Simulation summary

crystal & space group & system & method & remark & result \\
\hline
trigonal Ga1 In2 La3 & P$\bar{3}$m1 & (11$\bar{2}$0) in-plane biaxial strain of +1.6% & r2SCAN+rVV10 & - & density of states within about 0.2 eV of the Fermi level 0.469 states/eV per atom; energy relative to the unstrained cell 5.209 meV/atom; mean in-plane stress, positive in tension 1.709 GPa \\
hexagonal Ni7 Pt1 & P$\bar{6}$m2 & (0001) in-plane biaxial strain of +1.2% & SevenNet-l3i5 (machine-learned potential) & - & volume 12 Å³ per atom \\
Y6In2O & Fm-3m & - & HSE06 & doubtful: it includes the strain energy of another functional's geometry & formation energy -1.0 eV per atom \\
trigonal cesium hexafluororhenate(IV) (Cs$_2$ReF$_6$) & P$\bar{3}$m1 & +1.5% biaxial strain in (0001), no Poisson relaxation & OFR2 & - & calculated band gap 1.9 eV \\
monoclinic H1 K1 Se1 & P2$_1$/m & - & r2SCAN & doubtful: it relaxed to a cell whose proportions differ from the given one's by over 8% & bulk modulus 14 GPa \\
tetragonal Al1 H5 Na2 & P4/mmm & (110) in-plane biaxial strain of +2.4% & r2SCAN+rVV10 & - & onset of strong absorption (10 per μm) 5.232 eV; reflectance at 589 nm 7.783 %; refractive index at 589 nm 1.774; extinction coefficient at 589 nm 0.000; refractive index at 193 nm 2.540; extinction coefficient at 193 nm 0.853 \\
Y3Cu4Ge4 & Immm & +3% uniaxial strain along [001] & r2SCAN+SOC & doubtful: the average over energy may be far from the value at the Fermi level itself, and can even change the other way & density of states within about 0.4 eV of the Fermi level 0.208 states/eV per atom \\
rhombohedral Mo3 Nb1 Ta2 & R$\bar{3}$m & - & PBEsol & - & bulk modulus 235 GPa \\